Formula & Space group & Functional & Remark & Calculated band gap [eV] \\
\hline
MoLi₆N₄ & P4₂/nmc & DFT-r2SCAN & - & 3.1 \\
ZnKSb & P-6m2 & r2SCAN+rVV10 & - & 0.9 \\
calcite-type gallium borate & - & DFT-HSE06 & - & 6.3 \\
Nb9O21(PO4) & I-4 & DFT-HSE06 & - & 3.7 \\
RbTaO2(OH)2 & Pnma & GW (G₀W₀@r2SCAN) & - & 5.2 \\
NaNbSi₂O₇·3H₂O & Cc & DFT-r2SCAN & - & 4.3 \\
Ga₂MgTe₄ & P-42m & DD-RSH-CAM with spin-orbit coupling & - & 1.5 \\
Pt2NbAl & P63/mmc & DFT-r2SCAN & - & 0.0 \\
RbSm2CuS4 & Cmcm & DFT-HSE06 & 4f levels left out & 1.9 \\
SnK₂Te₅ & I4/mcm & r2SCAN+rVV10 & - & 0.8 \\
ZnGa2SiN4 & Pmn21 & evGW0 & - & 4.7 \\
Sn₂LiSe₃ & Immm & r2SCAN+rVV10 & - & 0.0 \\
NbCs₃S₄ & I-43m & DFT-HSE06 & - & 3.4 \\
antiperovskite Li₃HS & - & DFT-HSE06 & - & 5.3 \\
Li2ZrF6 & C2/c & DFT-HSE06 & - & 8.0 \\
AlMgY & P-62m & DFT (LDA) & - & 0.0 \\